Computed values

formula  space group  system  theory  remark  spin polarisation near the Fermi level [%]  largest spin moment on one atom [μB]
CuCoAl₂  No. 123  same cell size and shape as TiCoAl₂  DFT-PBEsol  doubtful  -1.04  0.178